At the B3LYP-D4/C-PCM level, transition state 2 of the SiF3-N(SiH3)2 + HF2⁻ reaction in water (Si-N cleavage, silicon nitride cluster model) (6 further explicit waters, etchant at 1 mol/L, associative path; at this point: Si-F forms and H transfer) shows a silicon–nitrogen separation along the bond to the leaving group of 1.750 Å, an unsigned wavenumber of the imaginary mode of 104 cm-1, a r(Si–F, forming) of 2.575 Å and an angle between the forming bond and the leaving-group bond of 179 deg. At the B3LYP-D4/C-PCM level, the third transition state in the aqueous cleavage of the Si-N bond of Si(NHSiH3)(NH2)2-NHSiH3 (a cluster model of silicon nitride) by water (3 further explicit waters, in pure water, associative path; at this point: H transfer) shows a silicon–nitrogen separation along the bond to the leaving group of 1.750 Å and an unsigned wavenumber of the imaginary mode of 606 cm-1. According to B3LYP-D4/C-PCM, the second intermediate in the aqueous cleavage of the Si-N bond of SiCl(OH)2-NHSiH3 (a cluster model of nitride with leftover Cl) by H2PO4⁻ (3 further explicit waters, etchant at 1 mol/L, associative path; at this point: adduct) has a silicon–nitrogen separation along the bond to the leaving group of 1.915 Å. According to B3LYP-D4/C-PCM, the first transition state (TS1) in the aqueous reaction of H2O with SiF3-NHCH3 (SiCN model cluster, Si-N bond cleavage) (3 further explicit waters, in pure water, associative path; at this point: Si-O forms) has a silicon–nitrogen separation along the bond to the leaving group of 1.658 Å, an unsigned wavenumber of the imaginary mode of 41 cm-1, a r(Si–O, forming) of 3.209 Å and an angle between the forming bond and the leaving-group bond of 75 deg. At the ωB97X-D3(BJ) level, an intermediate of the gas-phase ligand exchange Ta((CH3)3CN)(N(CH3)2)3 + SiH2Cl2 → TaH((CH3)3CN)(N(CH3)2)2 + SiHCl2N(CH3)2 (singlet state, off-pathway, with both old and new bonds present) shows a Si-N bond distance (bond that forms during the reaction) of 1.78 Å and a Mayer bond order (MBO) of the Si–N bond created during the reaction of 0.94. At the B3LYP-D4/C-PCM level, the fourth intermediate in the aqueous cleavage of the Si-N bond of Si(OSiH3)(NH2)2-NHSiH3 (a cluster model of silicon oxynitride) by two HF (3 further explicit waters, etchant at 1 mol/L, its parts already together, associative path; at this point: adduct) shows a silicon–nitrogen separation along the bond to the leaving group of 1.773 Å, a length of the new Si-F bond of 1.755 Å and a bond angle between the newly attached and departing groups of 178 deg. According to B3LYP-D4/C-PCM, the third intermediate in the aqueous cleavage of the Si-N bond of SiF3-N(SiH3)2 (a cluster model of silicon nitride) by F⁻ (1 further explicit water, etchant at 1 mol/L, associative path; at this point: adduct) has a silicon–nitrogen separation along the bond to the leaving group of 2.098 Å, a length of the new Si-O bond of 1.724 Å and a bond angle between the newly attached and departing groups of 88 deg. At the B3LYP-D4/C-PCM level, the first intermediate (INT1) in the aqueous reaction of H3PO4 with Si(NH2)2(OH)-NHSiH3 (silicon nitride cluster model, Si-N scission) (4 further explicit waters, etchant at 1 mol/L, associative path; at this point: adduct) shows a silicon–nitrogen separation along the bond to the leaving group of 1.728 Å. According to B3LYP-D4/C-PCM, the 1st intermediate of aq. Si-N cleavage by H3PO4 (SiF3-N(CH3)SiH3, cluster model for SiCN) (3 further explicit waters, etchant at 1 mol/L, associative path; at this point: adduct) has a silicon–nitrogen separation along the bond to the leaving group of 1.717 Å, a length of the new Si-O bond of 1.832 Å and a bond angle between the newly attached and departing groups of 89 deg. At the B3LYP-D4/C-PCM level, the first transition state in the aqueous cleavage of the Si-N bond of Si(NH2)3-NH2 (a cluster model of silicon nitride) by F⁻ (1 further explicit water, etchant at 1 mol/L, associative path; at this point: Si-F forms) shows a silicon–nitrogen separation along the bond to the leaving group of 1.746 Å, an unsigned wavenumber of the imaginary mode of 152 cm-1, a r(Si–F, forming) of 2.246 Å and an angle between the forming bond and the leaving-group bond of 80 deg. According to B3LYP-D4/C-PCM, the first transition state (TS1) in the aqueous reaction of H2O with Si(OH)3-N(CH3)SiH3 (SiCN model cluster, Si-N bond cleavage) (3 further explicit waters, in pure water, associative path; at this point: Si-O forms) has a silicon–nitrogen separation along the bond to the leaving group of 1.944 Å, an unsigned wavenumber of the imaginary mode of 114 cm-1, a r(Si–O, forming) of 2.225 Å and an angle between the forming bond and the leaving-group bond of 173 deg. According to B3LYP-D4/C-PCM, the first transition state in the aqueous cleavage of the Si-N bond of Si(OSiH3)3-NHSiH3 (a cluster model of silicon oxynitride) by H2F3⁻ (3 further explicit waters, etchant at 1 mol/L, associative path; at this point: Si-F forms and 2 H transfers) has a silicon–nitrogen separation along the bond to the leaving group of 1.700 Å, an unsigned wavenumber of the imaginary mode of 113 cm-1, a r(Si–F, forming) of 2.339 Å and an angle between the forming bond and the leaving-group bond of 81 deg. According to ωB97X-D3(BJ), the gas-phase reaction SiF4 + (CH3)3CNH2 → SiF3NHC(CH3)3 + HF has a r_Si–N (new bond in product 1) of 1.67 Å, a Mayer bond order (MBO) of the newly formed Si–N bond in the first product of 1.27, a Hirshfeld partial charge on the Si atom of the first product of 0.58 e, a H-F distance (new bond, second product) of 0.93 Å and a MBO(H–F) for the new bond in the second product of 0.97. At the B3LYP-D4/C-PCM level, the second intermediate in the aqueous cleavage of the Si-N bond of Si(OH)F2-NHSiH3 (a cluster model of silicon nitride) by H2PO4⁻ (3 further explicit waters, etchant at 1 mol/L, associative path; at this point: adduct) shows a silicon–nitrogen separation along the bond to the leaving group of 1.956 Å. At the B3LYP-D4/C-PCM level, the third intermediate in the aqueous cleavage of the Si-N bond of Si(NH2)2(OH)-NHSiH3 (a cluster model of silicon nitride) by acid hydrolysis with H3O⁺ (2 further explicit waters, etchant at 1 mol/L, associative path; at this point: adduct) shows a silicon–nitrogen separation along the bond to the leaving group of 1.765 Å. According to B3LYP-D4/C-PCM, the fifth transition state in the aqueous cleavage of the Si-N bond of Si(NH2)F2-NHSiH3 (a cluster model of silicon nitride) by HF with H3PO4 (3 further explicit waters, etchant at 1 mol/L, its parts already together, associative path; at this point: Si-O forms) has a silicon–nitrogen separation along the bond to the leaving group of 1.878 Å, an unsigned wavenumber of the imaginary mode of 59 cm-1, a r(Si–O, forming) of 2.976 Å and an angle between the forming bond and the leaving-group bond of 100 deg. According to B3LYP-D4/C-PCM, the first intermediate (IM1) in the aqueous reaction of the H2PO4⁻ ion with Si(NH2)(OH)2-N(SiH3)2 (silicon nitride cluster model, Si-N cleavage) (3 further explicit waters, etchant at 1 mol/L, associative path; at this point: adduct) has a silicon–nitrogen separation along the bond to the leaving group of 1.756 Å. According to ωB97X-V, the product complex of the gas-phase silylation Mo(N(CH3)2)4 + Si2H6 → Mo(N(CH3)2)3(SiH3) + SiH3N(CH3)2 (2S+1 = 1) has a Si-N bond distance (bond that forms during the reaction) of 1.87 Å and a Mayer bond order (MBO) of the Si–N bond created during the reaction of 0.76. According to B3LYP-D4/C-PCM, the fourth transition state in the aqueous cleavage of the Si-N bond of Si(OSiH3)(NH2)2-NHSiH3 (a cluster model of silicon oxynitride) by water (helped by NH3) (3 further explicit waters, etchant at 1 mol/L, associative path; at this point: H transfer) has a silicon–nitrogen separation along the bond to the leaving group of 1.912 Å and an unsigned wavenumber of the imaginary mode of 781 cm-1. At the B3LYP-D4/C-PCM level, the second transition state in the aqueous cleavage of the Si-N bond of Si(NH2)(OH)2-NHSiH3 (a cluster model of silicon nitride) by two HF (3 further explicit waters, etchant at 1 mol/L, its parts already together, associative path; at this point: 2 H transfers) shows a silicon–nitrogen separation along the bond to the leaving group of 1.803 Å and an unsigned wavenumber of the imaginary mode of 866 cm-1. According to B3LYP-D4/C-PCM, the second intermediate in the aqueous cleavage of the Si-N bond of SiF3-NHSi(NH2)3 (a cluster model of silicon nitride) by acid hydrolysis with H3O⁺ (3 further explicit waters, etchant at 1 mol/L, associative path; at this point: adduct) has a silicon–nitrogen separation along the bond to the leaving group of 1.744 Å, a length of the new Si-O bond of 1.681 Å and a bond angle between the newly attached and departing groups of 121 deg. According to B3LYP-D4/C-PCM, the first intermediate in the aqueous cleavage of the Si-N bond of SiF3-NHSiH3 (a cluster model of silicon nitride) by F⁻ (6 further explicit waters, etchant at 1 mol/L, associative path; at this point: adduct) has a silicon–nitrogen separation along the bond to the leaving group of 1.726 Å. According to B3LYP-D4/C-PCM, the second transition state (TS2) of H3O⁺-assisted hydrolytic cleavage of the Si–N bond in the Si3N4 cluster model Si(NH2)3–NH2 in water (2 further explicit waters, etchant at 1 mol/L, associative path; at this point: 3 H transfers) has a silicon–nitrogen separation along the bond to the leaving group of 1.788 Å and an unsigned wavenumber of the imaginary mode of 601 cm-1. At the B3LYP-D4/C-PCM level, the intermediate in the aqueous cleavage of the Si-N bond of Si(NH2)3-NH2 (a cluster model of silicon nitride) by HF2⁻ (6 further explicit waters, etchant at 1 mol/L, associative path; at this point: adduct) shows a silicon–nitrogen separation along the bond to the leaving group of 2.013 Å, a length of the new Si-F bond of 1.724 Å and a bond angle between the newly attached and departing groups of 179 deg. At the B3LYP-D4/C-PCM level, the first intermediate in the aqueous cleavage of the Si-N bond of Si(NHSiH3)2(NH2)-NHSiH3 (a cluster model of silicon nitride) by HF with H3PO4 (3 further explicit waters, etchant at 1 mol/L, its parts already together, associative path; at this point: adduct) shows a silicon–nitrogen separation along the bond to the leaving group of 1.774 Å, a length of the new Si-F bond of 1.741 Å and a bond angle between the newly attached and departing groups of 90 deg. According to ωB97X-D3(BJ), the transition state of the gas-phase ligand exchange Ti(N(CH3)2)2Cl2 + SiH2Cl2 → Ti(N(CH3)2)Cl3 + SiH2ClN(CH3)2 (step 2 of 2 along the singlet reaction coordinate) has a Si-N bond distance (bond that forms during the reaction) of 1.90 Å and a Mayer bond order (MBO) of the Si–N bond created during the reaction of 0.70. According to B3LYP-D4/C-PCM, the third intermediate in the aqueous cleavage of the Si-N bond of SiCl(OH)2-NHSiH3 (a cluster model of nitride with leftover Cl) by F⁻ with NH4⁺ (3 further explicit waters, etchant at 1 mol/L, its parts already together, associative path; at this point: adduct) has a silicon–nitrogen separation along the bond to the leaving group of 1.968 Å, a length of the new Si-F bond of 1.636 Å and a bond angle between the newly attached and departing groups of 88 deg. At the B3LYP-D4/C-PCM level, the first transition state in the aqueous cleavage of the Si-N bond of Si(SiH3)2(NH2)-NHSiH3 (a cluster model of silicon-rich nitride) by OH⁻ (3 further explicit waters, etchant at 1 mol/L, associative path; at this point: Si-O forms) shows a silicon–nitrogen separation along the bond to the leaving group of 1.735 Å, an unsigned wavenumber of the imaginary mode of 84 cm-1, a r(Si–O, forming) of 2.569 Å and an angle between the forming bond and the leaving-group bond of 77 deg. According to B3LYP-D4/C-PCM, the second intermediate species in Si–N bond rupture through attack of H2F3⁻ on Si(NHSiH3)(NH2)2-NH2 (a molecular model of silicon nitride) in aqueous medium (3 further explicit waters, etchant at 1 mol/L, associative path; at this point: adduct) has a silicon–nitrogen separation along the bond to the leaving group of 2.003 Å, a length of the new Si-F bond of 1.731 Å and a bond angle between the newly attached and departing groups of 180 deg. According to B3LYP-D4/C-PCM, the fourth transition state in the aqueous cleavage of the Si-N bond of SiF3-NHSiF3 (a cluster model of silicon nitride) by HF2⁻ (3 further explicit waters, etchant at 1 mol/L, associative path; at this point: 2 H transfers) has a silicon–nitrogen separation along the bond to the leaving group of 1.932 Å and an unsigned wavenumber of the imaginary mode of 733 cm-1. According to ωB97X-D3(BJ), the transition state of the gas-phase ligand exchange Cu(iPr-amd) + SiH(CH3)3 → CuH + Si(CH3)3(N(C(CH3)(NCH(CH3)2))(CH(CH3)2)) (singlet path; iPr-amd: N,N'-diisopropylacetamidinate) has a length of the developing silicon–nitrogen bond of 2.31 Å and a MBO of the forming Si–N bond of 0.36. According to B3LYP-D4/C-PCM, the first transition state in the aqueous cleavage of the Si-N bond of SiF3-N(SiH3)2 (a cluster model of silicon nitride) by water (helped by acetic acid) (3 further explicit waters, etchant at 1 mol/L, associative path; at this point: Si-O forms) has a silicon–nitrogen separation along the bond to the leaving group of 1.691 Å, an unsigned wavenumber of the imaginary mode of 132 cm-1, a r(Si–O, forming) of 2.342 Å and an angle between the forming bond and the leaving-group bond of 87 deg.